DFT results

1. BN (space group F-43m), Mg_B-Mg_B complex, lowest-energy configuration for each charge state: HSE06 (remark: not checked against measurements) relaxation volume (charge 0) 19.8 Å³, slope of the formation energy with tensile biaxial strain in the (001) plane (charge 0, minimum over orientations) -818 meV/%, slope of the formation energy with tensile biaxial strain in the (001) plane (charge 0, maximum over orientations) -699 meV/%, slope of the formation energy with tensile strain under uniaxial stress along [110] (charge 0, minimum over orientations) -443 meV/%, slope of the formation energy with tensile strain under uniaxial stress along [110] (charge 0, maximum over orientations) -262 meV/%
2. a-In–Ga–Zn–O with cation ratio In:Ga:Zn = 5:1:6, H atom (of a hydroxyl; nearest O at 0.967 and 2.63 Å; its O has Zn at 2.04 Å (which has 4 O), Ga at 2.15 Å (5 O), In at 2.31 Å (5 O)) at interstitial H (charge -1; as a hydroxyl; nearest metals Zn at 2.5 Å, Zn at 2.6 Å, Ga at 2.7 Å, In at 2.7 Å and In at 2.8 Å): HSE06 on r2SCAN geometries (remark: such values missed their lab check, which had only other elements; a learned potential made the glass; it may ionize in a larger cell; metals trap two of the electrons, and in HSE06 such forms are almost never as stable as charge +1; includes a lasting rearrangement of the glass) quadrupole coupling C_Q of ²H 0.298 MHz, field-gradient asymmetry η 0.03
3. amorphous In-Ga oxide (In:Ga = 1:5), Ga atom (bonded to 5 O; to 4 O without the defect; 3.36 Å from the defect) at an O vacancy holding one H (charge +1; as H on metal; the missing O was bonded to 3 Ga; nearest metals Ga at 1.8 Å, Ga at 2.0 Å, Ga at 2.1 Å, Ga at 3.1 Å and Ga at 3.6 Å): LAK on r2SCAN geometries (remark: such values missed their lab check; a learned potential made the glass) quadrupole coupling C_Q of ⁷¹Ga -21.8 MHz
4. diamond (C), H_i-Ge_C complex, overall spin moment 0 μB when the defect charge is +1, 1 μB when it is 0: r2SCAN (remark: it has rearranged away from the named sites; the pair isn't bound at some charges; such values missed their lab check) relaxation energy (charge +1, from the geometry of charge 0) 0.14 eV, Huang Rhys factor (charge +1, from the geometry of charge 0) 2.3, effective phonon energy (charge +1, along the +1/0 configuration coordinate) 61 meV, relaxation energy (charge 0, from the geometry of charge +1) 0.38 eV, Huang Rhys factor (charge 0, from the geometry of charge +1) 3.8, effective phonon energy (charge 0, along the +1/0 configuration coordinate) 98 meV
5. zinc blende AlN with Sr on 25% of the cation sites and Sn on 25% of the cation sites, stress-free, one quasi-random Al24Sr12Sn12N48 cell: r2SCAN+rVV10 (remark: not checked against measurements) lattice constant a 4.788 Å
6. a-In–Ga–Zn–O with cation ratio In:Ga:Zn = 3:1:1, O atom (bonded to 2 In and 1 Ga at 1.86 to 2.24 Å), quenched structure 6, no defects: r2SCAN with semicore states (remark: such values missed their lab check; a learned potential made the glass) quadrupole coupling C_Q of ¹⁷O 2.57 MHz
7. WS2 in the monolayer limit, one impact of a neutral 15 eV Ar atom, at normal incidence, aiming point 0.1 Å from the center of the largest gap between surface atoms, line of incidence 1.73 and 1.87 Å from two surface S atoms, substrate at 0 K, depths relative to the highest substrate atom, positive into the substrate: r2SCAN molecular dynamics (remark: one trajectory, not a mean) kinetic energy of the projectile (at 72.1 fs) 3.01 eV, kinetic energy of the projectile (at 86 fs) 6.78 eV, kinetic energy of the projectile (at 96.9 fs) 8.05 eV, kinetic energy of the projectile (at 107.2 fs) 8.24 eV
8. H-terminated Si(110) (apart from the reaction site), band of the bend of GeH bonded to Ge and two Si (mixed with the wag of AsH2 bonded to Ge; 2 modes per cell) at the reacting site after the step AsH3(g) → AsH2* + H* (at two bonded surface atoms (bare Ge and bare Ge)), slab model with a cell area of 1.3 nm²: PBEsol (remark: the product may have lower forms) harmonic wavenumber (intensity-weighted mean) 553 cm-1
9. Mo2C (space group Pbcn), dissolved Cr, rich limits set by the pure elements or spontaneous vacancies, ignoring other compounds: RPBE on r2SCAN geometries (remark: the same calculation in r2SCAN missed its lab check) equilibrium activation energy of diffusion by Mo vacancies, from its most stable site (Mo-rich) 4.92 eV, equilibrium activation energy of diffusion by Mo vacancies, from its most stable site (C-rich) 4.65 eV
10. amorphous InGaZnO4 slab bearing 6.9 OH per square nanometer of surface, band of the antisymmetric deformation of CH3 bonded to C (mixed with the scissor of CH2 bonded to C and N; 4 modes per cell) at the reacting site before the step O-SiH2(NEt2)* + H2O → O-SiH2(OH)* + HNEt2 (earlier: SiH2(NEt2)2 binds at O-H and loses NEt2 as HNEt2), slab model with a cell area of 1.2 nm²: PBEsol (remark: not checked against measurements; one small patch, and a learned potential made the glass; rough, from few k-points) infrared intensity (per cell, summed over both in-plane directions) 18 km/mol
11. B penetration into Ti5Si3(0001) (Si/Ti termination), θ_B = 2.1 atoms/nm², lowest surface minimum → lowest subsurface minimum ≤ 2.15 Å deep: BEEF-vdW on rescaled rev-vdW-DF2 geometries (remark: not checked against measurements) overall barrier (without zero-point energy) 0.28 eV
12. adsorbed Ni atom on suspended monolayer MoS2 (2H phase) under 2% biaxial compression: HSE06 (remark: a hybrid suits the metal reservoir poorly; not checked against measurements) formation energy when neutral (from fcc Ni) 1.57 eV
13. third transition state for cleavage of the Si-Ge bond of Si(GeH3)2(OH)-GeH3, a cluster model of SiGe, by OH⁻ in the presence of N(CH3)4⁺ in aqueous solution, 3 further explicit waters, etchant at 1 mol/L, its parts already together, associative path; at this point: H transfer: ωB97M-V/SMD//B3LYP-D4 intrinsic atomic orbital charge on the central Si 1.15 e, intrinsic atomic orbital charge on the leaving Ge -0.10 e
14. amorphous Ga-Zn oxide (Ga:Zn = 5:1), O atom (bonded to 3 Ga at 1.85 to 2.05 Å), defect-free, quenched sample 5: r2SCAN with semicore states (remark: such values missed their lab check; a learned potential made the glass) quadrupole coupling C_Q of ¹⁷O 5.80 MHz
15. gas-phase ligand exchange SiH3N(CH3)2 + Si(CH3)3(N(CH3)2) → SiH2(N(CH3)2)2 + SiH(CH3)3: ωB97M-V//ωB97X-D3(BJ) (remark: not checked against measurements) reaction enthalpy at 298 K -12.6 kJ/mol, Gibbs energy of reaction at 100 °C and 1 bar -7.3 kJ/mol, Gibbs energy of reaction at 200 °C and 1 bar -5.5 kJ/mol, Gibbs energy of reaction at 300 °C and 1 bar -3.6 kJ/mol, Gibbs energy of reaction at 400 °C and 1 bar -1.7 kJ/mol
16. hexagonal wurtzite Zn0.67Mg0.33O with 2.08% anion-site S doping, zero pressure, single Zn32Mg16O47S SQS realization, uniform (no nucleation or domain walls) switching through the layered hexagonal structure: LDA (remark: the same calculation in r2SCAN+rVV10 missed its lab check; real films switch at far lower fields) intrinsic coercive field from the path's steepest slope (forward) 13.2 MV/cm, intrinsic coercive field from the path's steepest slope (backward) 12.0 MV/cm
17. aqueous Nb–N bond cleavage by H2O2 (O–O bond intact) in the NbO(OH)2-NHNbO(OH)2 cluster model of an oxidized niobium nitride surface, 3 additional explicit water molecules, 1 M etchant, pathway in which the metal first binds the incoming group: PBE0-D3(BJ)/SMD//B3LYP-D4 (remark: this method missed its lab check; the change with temperature is unreliable; the metal has fewer neighbors than in many solids, so may react far more easily than its film; the metal may hold too few waters; ωB97M-V's barriers on metals are below measured ones; forms with a further bridge, which can be much lower, were left out) log10 of the Eyring rate per bond in s⁻¹ (80 °C, 1 mol/L of etchant) 11.8
18. (101) surface of α-cristobalite SiO2 with 4.9 Q³ silanols/nm², band of the bend of OH bonded to Hf and Si (one mode per cell) at the reacting site after the step O-HfCl(OH)2* + H2O → O-Hf(OH)3* + HCl (earlier: HfCl4 binds at O-H and loses Cl as HCl, then H2O replaces the grafted group's Cl with OH, releasing HCl (twice)), slab model with a cell area of 1.6 nm²: rev-vdW-DF2 (remark: not checked against measurements; the product may have lower forms) infrared intensity (per cell, field normal to the surface) 3.4 km/mol
19. indium-doped ZrO2 in the polar Pca2_1 phase, In on 6.25% of cation sites with compensating V_O on 1.56% of O sites, biaxially strained (+2%) (111) film, single Zr30In2O63 SQS, coherent polarization reversal by exchange of the polar and nonpolar spacer layers: r2SCAN (remark: not checked against measurements) switching barrier 23.5 meV per formula unit, energy of the reversed state relative to the start, with the dopants left in place 5.1 meV per formula unit, spontaneous polarization (half the charge switched along c) 41.5 μC/cm²
20. the reaction OH* → H* + O* on Al/Rh-terminated RhAl(110) precovered with 8.9 O per nm², 1.01 nm² cell: rev-vdW-DF2 (remark: the barrier may be too high, as the path starts above the reactants' lowest state; the surface itself rearranges; the layer rearranges into a higher form than its reference, and a lower one may exist; may include a further rebuilding of the surface) O-H distance in the transition state (breaking bond) 1.30 Å, magnitude of the transition state's imaginary frequency (rigid slab) 1070 cm-1, net Bader charge on the adsorbate in the transition state -1.19 e, zero-point correction to the forward barrier -0.15 eV
21. HfSiO4 (space group I4_1/amd), point defect Ti_Hf, overall spin moment 0 μB when the defect charge is 0, 1 μB when it is -1: DD-r2SCAN (remark: such barriers missed their lab check, and real ones can be far lower) Marcus capture barrier (hole capture at charge -1) 2.50 eV
22. pristine rhodium (111) substrate, Cl atom (bonded to 3 Rh of the surface; one of 2 alike) of reacted GaCl3 (split into ClGa (on Rh) and 2 × Cl (on Rh)), 1.01 nm⁻² coverage: r2SCAN on r2SCAN+rVV10 geometries (remark: other products may be lower) Bader charge of Cl (ground state) -0.39 e, Bader charge of Cl (with the core hole, counting its charge) 0.00 e, adsorbate's gain of Bader electrons with the core hole (which overstates the charge transfer) 0.66, range of the initial-state Cl 2p3/2 shifts over the like atoms (highest less lowest) 0.08 eV
23. pristine (111) facet of Cu, ordered monolayer of the carboxylic acid C8H8O2 (R-COOH → RCOO* + ½ H2, R = benzyl), 1-molecule cell, 3.64 molecules/nm²: rev-vdW-DF2 mean number of bonds to the surface 2 per molecule, mean bond length from the molecule's O to the surface's Cu 2.00 Å
24. free-standing (010) slab of monoclinic (P21/c) ZrO2 with 6 cation layers, 2 N substituted for 3 O, 1× per 27 Å² surface cell on each side: one-shot HSE06 on r2SCAN+rVV10 orbitals and geometries (remark: not checked against measurements; the k-mesh can miss a band edge) electron affinity (from the bulk band edge, mean of both faces) 1.55 eV